Calculated properties

compound  space group  case  method  remark  result
hydroxylated monoclinic HfO2(001), with 7.6 bridging OH per nm²  -  ordered monolayer of the silanetriol C4H12O3Si (O-H* + R-Si(OH)3 → O-Si(OH)2R* + H2O, R = butyl), 3.79 molecules per nm², 1 per cell  rev-vdW-DF2  the silanes aren't cross-linked  number of gauche defects in the tails 0 per cell; mean number of adsorbate–substrate bonds 2 per molecule; molecule–substrate bond length d(Si–O) 1.65 Å; molecule–substrate bond length d(O–Hf) 2.40 Å
Mo(110)/w-Al$_{0.67}$Sc$_{0.33}$N(0001)/Mo(110) capacitor in short circuit  -  8 cation planes thick, ordered alloy with zigzag chains of the rarer cation, bcc Mo strained to fit the film, abrupt single-domain model, with Ru in place of the metal of the electrode's first plane at its top interface, polarized toward the top interface, planes counted from the interface that the polarization points away from  r2SCAN+rVV10  not checked against measurements; an electrode reconstructed  cation–anion polar displacement along the film normal in cation plane 1 0.54 Å; cation–anion polar displacement along the film normal in cation plane 2 0.51 Å; cation–anion polar displacement along the film normal in cation plane 3 0.51 Å; cation–anion polar displacement along the film normal in cation plane 4 0.52 Å; cation–anion polar displacement along the film normal in cation plane 5 0.52 Å; cation–anion polar displacement along the film normal in cation plane 6 0.52 Å
SiO2 on Si(001) (model 3)  -  Si dangling bond (backed by three Si, a centre of the Pb family) with added O near the interface, 0.9 Å into the Si from interface 1  DFT (r2SCAN)  one site in one model; the site was built around H, so may be tight; a lower structure may be missing; the passivant also bonds to other atoms; includes a wider rearrangement of the stack; not checked against measurements  energy required to remove the O atom to a free neutral atom at fixed defect charge +1 7.86 eV; binding energy E$_{b}$ with respect to a free O atom (E$_{F}$ at the Si VBM, E$_{b}$ > 0 if bound) 7.71 eV
As vacancy in the interfacial region of pseudomorphic In$_{0.5}$Al$_{0.5}$As on In$_{0.5}$Ga$_{0.5}$As(001)  -  2.2 Å deep in In$_{0.5}$Al$_{0.5}$As from interface 1, site coordinated by 2 Al and 2 In  hybrid DFT (HSE06)  one site in one model; one charge is only metastable; this method missed its lab check; includes rebonding  vertical charge transition level above the In$_{0.5}$Ga$_{0.5}$As VBM (charge 0 → -1) 1.14 eV; lattice relaxation energy following the vertical 0 → -1 transition 0.48 eV; vertical charge transition level above the In$_{0.5}$Ga$_{0.5}$As VBM (charge -1 → 0) 0.13 eV; lattice relaxation energy following the vertical -1 → 0 transition 0.53 eV; ΔQ (0/-1) 11.5 amu^½ Å
hydroxylated w-ZnO(0001) with 5.6 bridging OH nm⁻²  -  reaction O-H* + O-ZnCl* → (O)2Zn* + HCl (later ligand exchange; following O-H* + ZnCl2 → O-ZnCl* + HCl; the grafted Zn is bonded to one O and one OH of the surface), slab area 1.08 nm² per cell  RPBE//r2SCAN+rVV10  not checked against measurements; the polar slab has an unscreened field  E(separated products) − E(initial state) 2.10 eV; ΔE$_{rxn}$,sep at the best site found 2.12 eV; surface reaction energy before desorption of the gaseous product 2.19 eV; gaseous product desorption energy -0.08 eV
second intermediate in the aqueous cleavage of the B-O bond of B(OH)2-OSi(OH)3 (a cluster model of borosilicate glass) by HF  -  2 further explicit waters, etchant at 1 mol/L, associative path; at this point: adduct  ωB97M-V/SMD//B3LYP-D4  -  Wiberg bond index (WBI) for the B-O bond to the departing group 0.51; q$_{IAO}$(central B) 0.97 e; leaving-oxygen IAO charge -0.78 e; Wiberg bond index (WBI) for the new B-F bond 0.74
bare (110) surface of RuAl  -  ordered monolayer of the sulfonic acid C18H38O3S (R-SO3H → RSO3* + ½ H2, R = octadecyl)  r2SCAN+rVV10 on rev-vdW-DF2 geometries  this kind of calculation missed its lab check; r2SCAN+rVV10's magnetism here may be an artefact  most favorable packing density by energy per molecule (3.19 or 3.99) 3.99 molecules/nm²
amorphous InGaZnO4 with 6.9 OH per nm²  -  band of the symmetric Si-Cl stretch of Cl bonded to Si (mixed with the skeletal bend at Si bonded to two Cl, O and Si; the 3rd highest in wavenumber of 3 such; one mode per cell) at the reacting site before the step O-H* + O-Si(SiCl3)Cl2* → (O)2Si(SiCl3)Cl* + HCl (earlier: Si2Cl6 binds at O-H and loses Cl as HCl; SiCl3 = trichlorosilyl), 1.2 nm² cell  DFT (PBEsol)  not checked against measurements; one small patch, and a learned potential made the glass; rough, from few k-points  sum of the two in-plane components of the infrared intensity per cell 13 km/mol
H$_{3}$PO$_{4}$ attack on cluster-modeled low-k organosilicate (Si(OSiH$_{3}$)$_{2}$(OH)-CH$_{3}$) in water with Si-C bond rupture  -  3 additional explicit waters, etchant concentration 1 mol/L, associative mechanism, alternative to the lowest-energy path located  ωB97M-V/C-PCM//B3LYP-D4  this method missed its lab check  Gibbs free energy of activation ΔG‡ at 25 °C for the greatest climb from the reactants or any previously reached minimum 198.1 kJ/mol
amorphous phase of In-Ga-Zn-O with 2:3:1 cation stoichiometry  -  O atom (bonded to 2 In and 1 Ga; to 2 In and 2 Ga without the defect; 2.02 Å from the defect) at an O vacancy (charge 0; the missing O was bonded to 1 In, 1 Ga and 2 Zn; nearest metals Ga at 1.3 Å, Zn at 1.8 Å, Zn at 1.9 Å, In at 2.4 Å and In at 3.3 Å)  DFT (r2SCAN)  not checked against measurements; a learned potential made the glass; with the core hole its sign may differ  initial-state oxygen 1s core-electron binding energy minus its mean value in the film without defects 0.00 eV; O 1s BE shift (initial state only, same atom, defective minus pristine) -0.30 eV
diamond cubic Si  -  N-Se pair ($\mathrm{N_{Si}}$–$\mathrm{Se_{Si}}$), charge 0, spin 1/2, about C3v symmetry, nucleus: Si with 4 Si at 2.35 to 2.37 Å, 3.75 Å from the atom with the most spin, mean of 6 alike  hybrid DFT (HSE06)  the cell is far too small for this state; sensitive to the k-mesh; the isotropic part lacks core polarization  smallest-magnitude principal value of the ²⁹Si hyperfine tensor -12.6 MHz; ²⁹Si A-tensor principal component of second-largest magnitude -13.4 MHz; largest-magnitude principal value of the ²⁹Si hyperfine tensor -14.8 MHz
clean Co(0001) surface  -  surface Co atom (bonded to 9 Co, and to Ga of the adsorbate; level with the adsorbate-free surface's top heavy atom; one of 2 alike) beside intact adsorbed GaMe3, adsorbed at a surface density of 1.19 × 10¹⁴ per cm²  r2SCAN+rVV10  at best metastable, as a reacted form is lower  shortest Co–Co bond length 2.39 Å; longest Co–Co bond length 2.51 Å; Co–Ga bond length to the adsorbate 2.59 Å
bixbyite In$_{2}$O$_{3}$  Ia$\bar{3}$  N-vacancy pair ($\mathrm{N_{O}}$–$\mathrm{V_{O}}$), M$_{tot}$ = 0 μ_B at q = +3, M$_{tot}$ = 1 μ_B at q = +2, metastable state at q = +2  HISS  one charge is never the lowest (negative U); the pair isn't bound at some charges; the host also self-traps holes; such values missed their lab check  photon energy of vertical emission on hole capture at charge +2, if radiative 2.34 eV
C  Fd-3m  Ti on C's site at the Lomer edge dislocation, Burgers vector 1/2⟨110⟩, line along ⟨110⟩, glide plane (001), core structure: 5/7 ring, one defect per 10.1 Å of line  HSE06 on r2SCAN geometries  the same calculation in r2SCAN missed its lab check in Si; the crystal between the cell's cores is strongly sheared  E$_{b}$ to the dislocation (q = 0, E$_{b}$ > 0 attractive) 7.02 eV; E$_{b}$ to the dislocation (q = -1, E$_{b}$ > 0 attractive) 8.25 eV
dried amorphous SiO2, with strained, exposed Si and 1.4 free OH per nm²  -  reaction O-H* + Si2Cl6 → O-Si(SiCl3)Cl2* + HCl (first ligand exchange; SiCl3 = trichlorosilyl), slab area 1.45 nm² per cell  RPBE//r2SCAN+rVV10  not checked against measurements; may bind too strongly, as part of the slab is held; one patch of a glass that a learned potential made  reactant adsorption energy (negative if bound) 0.60 eV
reaction of AlH$_{2}$Cl with H$_{2}$ to form AlH$_{3}$ and HCl in the gas phase  -  -  r2SCAN-D4//ωB97X-D3(BJ)  -  molar reaction enthalpy Δ$_{r}$H at T = 298 K 159.1 kJ/mol